First-principles data

Sc2AlN3 (P-3m1, trigonal) was studied in DFT (PBE), where its bulk modulus B equals 211 GPa.

SnCSi6 (R3m, rhombohedral) was studied in GFN1-xTB (tight binding), where its bulk modulus B equals 98 GPa.

Within PET-OMat-S (machine-learned potential), AgCo2Al3 (P2/m) is found to have a bulk modulus B of 132 GPa.

Within DFT (PBEsol), CsCl-type LiAg (Pm-3m) is found to have a bulk modulus B of 52 GPa.

Within MACE-MPA-0 (machine-learned potential), Pb4CGe3 (Amm2, orthorhombic) is found to have a bulk modulus B of 43 GPa.

Within SevenNet-l3i5 (machine-learned potential), Hf2N2S (P63/mmc, hexagonal) is found to have a bulk modulus B of 166 GPa.

Within PET-OMAD-S (machine-learned potential), Sc5GaN6 (C2/m, monoclinic) is found to have a bulk modulus B of 194 GPa.

perovskite caesium cadmium fluoride was studied in DFT (PBEsol), where its bulk modulus B equals 64 GPa. In experiments on it, the bulk modulus is 63.31 GPa (perovskite (cubic), 298 K, adiabatic, ultrasonic pulse).

Within DFT (PBEsol), ordered InP0.2As0.8 (I-4, tetragonal) is found to have a bulk modulus B of 58 GPa.

Within PET-OMat-S (machine-learned potential), InAl11 (Amm2, orthorhombic) is found to have a bulk modulus B of 67 GPa.

ordered Sn0.25Si0.75 (P-4m2, tetragonal) was studied in GFN1-xTB (tight binding), where its bulk modulus B equals 80 GPa.

B2 IrAl (Pm-3m, cubic) was studied in CHGNet 0.3.0 (machine-learned potential), where its bulk modulus B equals 224 GPa.

Within DFT (PBE), Ca2CdZnS4 (P4/mmm, tetragonal) is found to have a bulk modulus B of 63 GPa.

Within DFT (PBEsol), sodium hexafluoroarsenate(V) (Fm-3m, cubic) is found to have a bulk modulus B of 21 GPa.

CdZn5S4Se2 (P3m1, trigonal) was studied in MACE-MPA-0+D3(BJ) (machine-learned potential), where its bulk modulus B equals 69 GPa.

Within SevenNet-l3i5 (machine-learned potential), La2LuScO6 (P-6m2, hexagonal) is found to have a bulk modulus B of 130 GPa.